DFT results

| Compound | System | Theory | Result |
|---|---|---|---|
| polar orthorhombic (Pca21) Hf0.5Zr0.5O2 with Si on 6.25% of the cation sites | clamped to the polar phase's (001) plane at 0% biaxial strain, in its own lowest orientation, one quasi-random Hf15Zr15Si2O64 cell | r2SCAN+rVV10 | mean Bader charge of Si 3.30 e; mean Bader charge of Hf 2.73 e; mean Bader charge of Zr 2.69 e; mean Bader charge of O -1.37 e |
| polar orthorhombic (Pca21) ZrO2 with Si on 6.25% of the cation sites | clamped to the polar phase's (001) plane at -3% biaxial strain, in its own lowest orientation, one quasi-random Zr30Si2O64 cell | r2SCAN+rVV10 | mean Bader charge of Si 3.31 e; mean Bader charge of Zr 2.69 e; mean Bader charge of O -1.36 e |